First-principles data

narsarsukite (Na$_{2}$TiSi$_{4}$O$_{11}$) by DFT-r2SCAN -> E$_{form}$ -2.9 eV per atom